Simulation summary

| Crystal | System | Theory | Remark | Result |
|---|---|---|---|---|
| clean (110) facet of W | reaction Hf(NMe2)4 → Hf(NMe2)3* + NMe2* (Hf(NMe2)4 = tetrakis(dimethylamido)hafnium) at a full inhibitor layer of butanal (bound by butanal → C4H7O* + ½ H2; 4.0 per nm²), at a gas pressure of 10 Pa, in a 1.48 nm² simulation cell | transition-state theory on r2SCAN+rVV10 | not checked against measurements; a higher saddle may lie on the way; the inhibitors move aside, over an unknown barrier; with estimated vibrations | base-10 logarithm of the per-site net rate in s⁻¹ at 150 °C, assuming no competing reactions -35.6; base-10 logarithm of the per-site net rate in s⁻¹ at 250 °C, assuming no competing reactions -30.2; base-10 logarithm of the per-site net rate in s⁻¹ at 350 °C, assuming no competing reactions -26.4 |
| clean (111) facet of Pt | reaction Hf(NMe2)4 → C8H23HfN4* + H* (by C-H scission; Hf(NMe2)4 = tetrakis(dimethylamido)hafnium) at a full inhibitor layer of aniline (bound by aniline → aniline*; 1.8 per nm²), less one molecule per cell,, at a gas pressure of 10 Pa, in a 1.67 nm² simulation cell | transition-state theory on rev-vdW-DF2//r2SCAN+rVV10 | not checked against measurements; assumes that the H is carried off; with estimated vibrations | base-10 logarithm of the per-site net rate in s⁻¹ at 150 °C, assuming no competing reactions 2.0; base-10 logarithm of the per-site net rate in s⁻¹ at 250 °C, assuming no competing reactions 3.6; base-10 logarithm of the per-site net rate in s⁻¹ at 350 °C, assuming no competing reactions 2.5 |
| a-Si₃N₄ surface bearing 4.3 NH₂ groups and 4.3 NH groups per nm² | reaction CH3O3S* + H* → MeSO3H at a full inhibitor layer of methanesulfonic acid (bound by MeSO3H + NH2* → CH3SO3* + NH3; 3.4 per nm²), 1.16 nm² supercell | transition-state theory on ωB97M-V//r2SCAN+rVV10 | r2SCAN+rVV10 missed its lab check on layers' densities and losses; a lower path may exist; its edge-sharing tetrahedra may be unusually reactive; one patch of a glass that a learned potential made; the loss may only thin the layer; the slab has a lower form | base-10 logarithm of the per-site net rate in s⁻¹ at 150 °C, assuming no competing reactions -33.4; base-10 logarithm of the per-site net rate in s⁻¹ at 250 °C, assuming no competing reactions -23.5; base-10 logarithm of the per-site net rate in s⁻¹ at 350 °C, assuming no competing reactions -16.8; base-10 logarithm of the per-site net rate in s⁻¹ at 450 °C, assuming no competing reactions -12.0 |
| non-crystalline HfO₂ with 6.7 surface OH groups per square nanometer | reaction Si(nBu)(OH)3 → C4H11O3Si* + H* (by O-H scission; Si(nBu)(OH)3 = butyltrihydroxysilane), at a gas pressure of 10 Pa, in a 1.19 nm² simulation cell | transition-state theory on HSE06-D3(BJ)//r2SCAN+rVV10 | r2SCAN+rVV10 missed its lab check on sticking probabilities; one patch of a glass that a learned potential made; other bonds change too; the product can fall back, so it assumes a further step that takes 1 s; the product is barely a minimum | base-10 logarithm of the per-site net rate in s⁻¹ at 150 °C, assuming no competing reactions -3.3; base-10 logarithm of the per-site net rate in s⁻¹ at 250 °C, assuming no competing reactions -2.7; base-10 logarithm of the per-site net rate in s⁻¹ at 350 °C, assuming no competing reactions -3.0; base-10 logarithm of the per-site net rate in s⁻¹ at 450 °C, assuming no competing reactions -4.8 |
| non-crystalline SiO₂ with 4.1 surface OH groups per square nanometer | reaction O-[C3H9Si]* + Ta(NMe2)5 → O-Ta(NMe2)4* + [C3H9Si]NMe2 (Ta(NMe2)5 = pentakis(dimethylamido)tantalum) at a full inhibitor layer of (dimethylamino)trimethylsilane (bound by SiMe3(NMe2) + H* → SiC3H9* + C2H7N; 2.8 per nm²), at a gas pressure of 10 Pa, in a 1.45 nm² simulation cell | transition-state theory on HSE06-D3(BJ)//r2SCAN+rVV10 | not checked against measurements; from a constrained structure, not a true saddle; one patch of a glass that a learned potential made; the final products' energy is unknown; the slab has a lower form; with estimated vibrations | base-10 logarithm of the per-site net rate in s⁻¹ at 150 °C, assuming no competing reactions -39.7; base-10 logarithm of the per-site net rate in s⁻¹ at 250 °C, assuming no competing reactions -32.7; base-10 logarithm of the per-site net rate in s⁻¹ at 350 °C, assuming no competing reactions -27.9 |
| clean (0001) facet of Ru | reaction [C3H7O]* + HfCl4 → Cl* + [C3H7O]HfCl3* at a full inhibitor layer of isopropanol (bound by iPrOH → C3H7O* + ½ H2; 3.8 per nm²), less one molecule per cell,, at a gas pressure of 10 Pa, in a 1.57 nm² simulation cell | transition-state theory on r2SCAN+rVV10 | not checked against measurements; a higher saddle may lie on the way; an unconfirmed saddle; the product can fall back, so it assumes a further step that takes 1 s; the separated products may be too high; with estimated vibrations | base-10 logarithm of the per-site net rate in s⁻¹ at 150 °C, assuming no competing reactions -2.2; base-10 logarithm of the per-site net rate in s⁻¹ at 250 °C, assuming no competing reactions -1.8; base-10 logarithm of the per-site net rate in s⁻¹ at 350 °C, assuming no competing reactions -1.5 |
| clean (110) facet of Mo | reaction MoO2Cl2 → MoO2Cl2* (between the inhibitors) at a full inhibitor layer of butanoic acid (bound by nPrCOOH → C4H7O* + O* + ½ H2; 3.9 per nm²), at a gas pressure of 10 Pa, in a 1.54 nm² simulation cell | transition-state theory on rev-vdW-DF2//r2SCAN+rVV10 | not checked against measurements; a lower path may exist; from a constrained structure, not a true saddle; the inhibitors move aside, over an unknown barrier; the top may be a constrained point on the way into the layer; with estimated vibrations | base-10 logarithm of the per-site net rate in s⁻¹ at 250 °C, assuming no competing reactions -0.3; base-10 logarithm of the per-site net rate in s⁻¹ at 400 °C, assuming no competing reactions -1.4; base-10 logarithm of the per-site net rate in s⁻¹ at 550 °C, assuming no competing reactions -3.7 |
| amorphous Al2O3 with 7.2 OH per nm² | reaction O-H* + MoCl5 → O-MoCl4* + HCl at a full inhibitor layer of butyl(dimethylamino)dimethylsilane (bound by SiMe2(nBu)(NMe2) + H* → SiC6H15* + C2H7N; 2.7 per nm²), 1.11 nm² cell, gas at 10 Pa | transition-state theory on optB88-vdW//r2SCAN+rVV10 | not checked against measurements; a higher saddle may lie on the way; from a constrained structure, not a true saddle; one patch of a glass that a learned potential made; the slab has a lower form; with estimated vibrations | base-10 logarithm of the per-site net rate in s⁻¹ at 250 °C, assuming no competing reactions -26.7; base-10 logarithm of the per-site net rate in s⁻¹ at 400 °C, assuming no competing reactions -21.3; base-10 logarithm of the per-site net rate in s⁻¹ at 550 °C, assuming no competing reactions -17.8 |
| clean (111) facet of Cu | reaction Hf(NMe2)4 → C8H23HfN4* + H* (by C-H scission; Hf(NMe2)4 = tetrakis(dimethylamido)hafnium) at a full inhibitor layer of pyridine (bound by pyridine → C5H4N* + ½ H2; 4.7 per nm²), at a gas pressure of 10 Pa, in a 1.48 nm² simulation cell | transition-state theory on r2SCAN+rVV10 | not checked against measurements; a product has no bond to the surface, and might desorb; assumes that the H is carried off; the inhibitors move aside, over an unknown barrier; with estimated vibrations | base-10 logarithm of the per-site net rate in s⁻¹ at 150 °C, assuming no competing reactions -29.2; base-10 logarithm of the per-site net rate in s⁻¹ at 250 °C, assuming no competing reactions -24.6; base-10 logarithm of the per-site net rate in s⁻¹ at 350 °C, assuming no competing reactions -21.5 |
| m-ZrO₂(1̄11) hydroxylated with 4.5 bridging OH nm⁻² | reaction O-H* + Ru(EtCp)2 → O-Ru(EtCp)* + EtCpH (Ru(EtCp)2 = bis(ethylcyclopentadienyl)ruthenium) at a full inhibitor layer of ethanol (bound by EtOH + OH* → C2H5O* + H2O; 4.5 per nm²), less one molecule per cell,, at a gas pressure of 10 Pa, in a 1.33 nm² simulation cell | transition-state theory on ωB97M-V//r2SCAN+rVV10 | not checked against measurements; with estimated vibrations | base-10 logarithm of the per-site net rate in s⁻¹ at 150 °C, assuming no competing reactions -22.9; base-10 logarithm of the per-site net rate in s⁻¹ at 250 °C, assuming no competing reactions -18.9; base-10 logarithm of the per-site net rate in s⁻¹ at 350 °C, assuming no competing reactions -16.1 |
| TiN(111), with a full layer of O in the places of the next N, and H on one O in three | reaction O-H* + MoO2Cl2 → O-MoO2Cl* + HCl at a full inhibitor layer of trimethoxy(propyl)silane (bound by Si(nPr)(OMe)3 + H* → SiC5H13O2* + CH4O; 1.8 per nm²), 1.62 nm² cell, gas at 10 Pa | transition-state theory on r2SCAN+rVV10 | not checked against measurements; from a constrained structure, not a true saddle; other bonds change too; the adsorbed precursor is ionized, so this holds only at about one per cell; the products lie above the transition state; with estimated vibrations | base-10 logarithm of the per-site net rate in s⁻¹ at 250 °C, assuming no competing reactions 3.9; base-10 logarithm of the per-site net rate in s⁻¹ at 400 °C, assuming no competing reactions 3.5; base-10 logarithm of the per-site net rate in s⁻¹ at 550 °C, assuming no competing reactions 3.0 |
| AlN(0001) with three NH₂ and one NH₃ per four surface Al atoms | reaction N-H* + HfCp(OMe)3 → N-Hf(OMe)3* + CpH (HfCp(OMe)3 = (cyclopentadienyl)trimethoxohafnium), at a gas pressure of 10 Pa, in a 1.00 nm² simulation cell | transition-state theory on HSE06-D3(BJ)//r2SCAN+rVV10 | r2SCAN+rVV10 missed its lab check on sticking probabilities; a lower path may exist; the polar slab has an unscreened field; with estimated vibrations | base-10 logarithm of the per-site net rate in s⁻¹ at 150 °C, assuming no competing reactions -17.9; base-10 logarithm of the per-site net rate in s⁻¹ at 250 °C, assuming no competing reactions -15.5; base-10 logarithm of the per-site net rate in s⁻¹ at 350 °C, assuming no competing reactions -13.9; base-10 logarithm of the per-site net rate in s⁻¹ at 450 °C, assuming no competing reactions -12.7 |
| amorphous Ta2O5 with 4.7 OH per nm² | reaction C4H9S* + H2O → BuSH + OH* at a full inhibitor layer of butanethiol (bound by BuSH + OH* → C4H9S* + H2O; 3.1 per nm²), 1.27 nm² cell, gas at 10 Pa | transition-state theory on optB88-vdW//r2SCAN+rVV10 | r2SCAN+rVV10 missed its lab check on layers' densities and losses; one patch of a glass that a learned potential made; the slab has a lower form | base-10 logarithm of the per-site net rate in s⁻¹ at 150 °C, assuming no competing reactions 4.2; base-10 logarithm of the per-site net rate in s⁻¹ at 250 °C, assuming no competing reactions 3.7; base-10 logarithm of the per-site net rate in s⁻¹ at 350 °C, assuming no competing reactions 3.3; base-10 logarithm of the per-site net rate in s⁻¹ at 450 °C, assuming no competing reactions 3.0 |
| non-crystalline TiO₂ with 4.1 surface OH groups per square nanometer | reaction O-H* + MoO2(acac)2 → O-MoO2(acac)* + Hacac (MoO2(acac)2 = bis(acetylacetonato)dioxomolybdenum), at a gas pressure of 10 Pa, in a 1.46 nm² simulation cell | transition-state theory on r2SCAN+rVV10 | this method missed its lab check on sticking probabilities; a lower path may exist; a lower, reacted state exists; one patch of a glass that a learned potential made; the saddle may be that of another motion; with estimated vibrations | base-10 logarithm of the per-site net rate in s⁻¹ at 150 °C, assuming no competing reactions 2.5; base-10 logarithm of the per-site net rate in s⁻¹ at 250 °C, assuming no competing reactions 3.8; base-10 logarithm of the per-site net rate in s⁻¹ at 350 °C, assuming no competing reactions 3.0; base-10 logarithm of the per-site net rate in s⁻¹ at 450 °C, assuming no competing reactions 2.1 |
| a-Si₂N₂O (NH₂: 1.7 nm⁻², OH: 3.4 nm⁻², NH: 3.4 nm⁻²) | reaction O-H* + Hf(NMe2)4 → O-Hf(NMe2)3* + HNMe2 (with further changes of bonds; Hf(NMe2)4 = tetrakis(dimethylamido)hafnium), at a gas pressure of 10 Pa, in a 1.18 nm² simulation cell | transition-state theory on optB88-vdW//r2SCAN+rVV10 | r2SCAN+rVV10 missed its lab check on sticking probabilities; crowded by its periodic images; its edge-sharing tetrahedra may be unusually reactive; one patch of a glass that a learned potential made; other bonds change too; the adsorbed molecule has a nearly broken bond; the slab has a lower form; with estimated vibrations | base-10 logarithm of the per-site net rate in s⁻¹ at 150 °C, assuming no competing reactions 4.1; base-10 logarithm of the per-site net rate in s⁻¹ at 250 °C, assuming no competing reactions 3.2; base-10 logarithm of the per-site net rate in s⁻¹ at 350 °C, assuming no competing reactions 1.2; base-10 logarithm of the per-site net rate in s⁻¹ at 450 °C, assuming no competing reactions -0.2 |
| amorphous MoO₃ with an OH density of 4.1 nm⁻², as a model of native Mo oxide | reaction O-H* + HfCl4 → O-HfCl3* + HCl, at a gas pressure of 10 Pa, in a 1.46 nm² simulation cell | transition-state theory on r2SCAN+rVV10 | this method missed its lab check on sticking probabilities; one patch of a glass that a learned potential made | base-10 logarithm of the per-site net rate in s⁻¹ at 150 °C, assuming no competing reactions 4.1; base-10 logarithm of the per-site net rate in s⁻¹ at 250 °C, assuming no competing reactions 4.0; base-10 logarithm of the per-site net rate in s⁻¹ at 350 °C, assuming no competing reactions 3.9; base-10 logarithm of the per-site net rate in s⁻¹ at 450 °C, assuming no competing reactions 3.7 |